DFT results

* Au5 Ga2 Ge2 [C2/m]: r2SCAN+SOC DOS near E<sub>F</sub> (about ±0.4 eV) 0.344 states/eV per atom
* BaSi4O9 [P-6c2], Li substituting for Si (6-fold site), 1 in 8: r2SCAN substitutional energy 10.61 eV
* F6 Ir1 K2 [P-3m1], neutral F self-interstitial, 27-site supercell: LDA net spin magnetic moment per cell 2 μ_B, highest spin moment of any atom 0.651 μ_B
* Ba3 Ca1 Mg1 [Cmcm], neutral Ba on the Ca site, 30-site supercell: r2SCAN average outward displacement of the defect's nearest neighbors 0.092 angstrom, maximum change in position of a host atom 0.146 angstrom
* YGaI [P-3m1], sheet, 1 layer: rSCAN DOS near E<sub>F</sub> (about ±0.2 eV) 0.212 states/eV per atom
* (11-20) Al1 Ge2 Mg1 Y1 surface [P3m1], thickness t = 6.4 Å: r2SCAN electron affinity (EA) 4.23 eV
* Al6 Au1 Pd5 [P2/m]: PBEsol DOS near E<sub>F</sub> (about ±0.4 eV) 0.277 states/eV per atom
* Co1 Rh1 Ta1 Zn1 [F-43m], neutral Ta on the Co site, 32-site supercell: r2SCAN (remark: doubtful) average outward displacement of the defect's nearest neighbors 0.080 angstrom, maximum change in position of a host atom 0.081 angstrom
* (100) As1 Ca2 H1 surface [P4/nmm], thickness t = 6.5 Å: HSE06 theoretical band-gap energy 2.05 eV
* Co1 Fe1 Ni4 [P3m1]: PBEsol DOS near E<sub>F</sub> (about ±0.4 eV) 1.351 states/eV per atom, electron spin polarization in an energy window around E<sub>F</sub> -52.85 %, Voigt–Reuss–Hill shear modulus 92.13 GPa, Hill-averaged Young's modulus 242.5 GPa, C<sub>11</sub> 378.2 GPa, C<sub>12</sub> 159.8 GPa
* (010) Rb2 Se5 surface [C2/m], thickness t = 21.2 Å: LDA (remark: doubtful: it includes the strain energy of another functional's geometry) surface energy γ 0.28 J/m2
* (10-10) In1 Sc1 Zn1 surface [P-62m], thickness t = 6.6 Å: SevenNet-l3i5 (machine-learned potential) surface energy γ 0.92 J/m2
* P1 Ru1 Se1 [P2<sub>1</sub>/c]: PBEsol heat of formation -0.54 eV atom⁻¹
* InSiTe3 [P-31m], Er substituting for In, 1 in 6: rVV10 (remark: doubtful: the run may have ended in a false, metastable or unconverged electronic or spin state) substitutional energy -2.64 eV
* HfNi6Si4 [P-6m2], neutral Si vacancy (9-fold site), 33-atom cell: HSE12s (remark: doubtful: the average over energy may be far from the value at the Fermi level itself, and can even change the other way) DOS near E<sub>F</sub> (about ±0.4 eV) 0.362 states/eV per atom
* thortveitite-type Y<sub>2</sub>Si<sub>2</sub>O<sub>7</sub>, Y-site Ag, 1/6 substitution: r2SCAN-L (remark: doubtful: it includes the strain energy of another functional's geometry) substitutional energy 10.92 eV